DFT results

PdAsS (space group No. 198) was studied in r2SCAN, where its 1D u<sub>rms</sub>(Pd) at 298 K equals 0.077 Å, its 1D u<sub>rms</sub>(As) at 298 K equals 0.077 Å and its 1D u<sub>rms</sub>(S) at 298 K equals 0.083 Å.
NbO<sub>2</sub>I (space group No. 62) was studied in r²SCAN+rVV10, where its 1D u<sub>rms</sub>(Nb) at 298 K equals 0.069 Å, its 1D u<sub>rms</sub>(O) at 298 K equals 0.094 Å and its 1D u<sub>rms</sub>(I) at 298 K equals 0.101 Å.
Within r²SCAN+U, MnGaNbO<sub>6</sub> (space group No. 102) is found to have a 1D u<sub>rms</sub>(Mn) at 298 K of 0.055 Å, a 1D u<sub>rms</sub>(Ga) at 298 K of 0.064 Å, a 1D u<sub>rms</sub>(Nb) at 298 K of 0.062 Å and a 1D u<sub>rms</sub>(O) at 298 K of 0.070 Å.
Within r²SCAN+rVV10, MgAl<sub>2</sub>Te<sub>3</sub>Se (space group No. 1) is found to have a 1D u<sub>rms</sub>(Mg) at 298 K of 0.130 Å, a 1D u<sub>rms</sub>(Al) at 298 K of 0.114 Å, a 1D u<sub>rms</sub>(Te) at 298 K of 0.116 Å and a 1D u<sub>rms</sub>(Se) at 298 K of 0.116 Å.
Ag<sub>2</sub>GaBSe<sub>4</sub> (space group No. 82) was studied in r2SCAN, where its 1D u<sub>rms</sub>(Ag) at 298 K equals 0.172 Å, its 1D u<sub>rms</sub>(Ga) at 298 K equals 0.107 Å, its 1D u<sub>rms</sub>(B) at 298 K equals 0.102 Å and its 1D u<sub>rms</sub>(Se) at 298 K equals 0.113 Å.
Sr<sub>2</sub>GaSbSe<sub>5</sub> (space group No. 36) was studied in r²SCAN+rVV10, where its 1D u<sub>rms</sub>(Sr) at 298 K equals 0.116 Å, its 1D u<sub>rms</sub>(Ga) at 298 K equals 0.104 Å, its 1D u<sub>rms</sub>(Sb) at 298 K equals 0.110 Å and its 1D u<sub>rms</sub>(Se) at 298 K equals 0.109 Å.
Within r²SCAN+rVV10, Zn2Sn2SbAs3 (space group C2) is found to have a 1D u<sub>rms</sub>(Zn) at 298 K of 0.115 Å, a 1D u<sub>rms</sub>(Sn) at 298 K of 0.100 Å, a 1D u<sub>rms</sub>(Sb) at 298 K of 0.100 Å and a 1D u<sub>rms</sub>(As) at 298 K of 0.098 Å.
BaGeIrO<sub>6</sub> (space group No. 149) was studied in r2SCAN, where its 1D u<sub>rms</sub>(Ba) at 298 K equals 0.095 Å, its 1D u<sub>rms</sub>(Ge) at 298 K equals 0.072 Å, its 1D u<sub>rms</sub>(Ir) at 298 K equals 0.067 Å and its 1D u<sub>rms</sub>(O) at 298 K equals 0.090 Å.